DFT results

tetragonal AgBa8Bi5 (I-4) by r2SCAN+rVV10 shifted to the HSE06 gap → refractive index at long wavelengths 3.39, electronic permittivity 11.5, refractive index at 589 nm 4.21, birefringence at long wavelengths 0.212, birefringence at 589 nm 0.219, onset of direct absorption at 1 per μm 1.23 eV